Calculations on ordered Ba$_{0.5}$Sr$_{0.5}$Cd$_{2}$Sb$_{2}$ [P2/m, monoclinic] with DFT-LDA yield a N(E) within ~0.2 eV of E$_{F}$ of 0.047 states/eV per atom.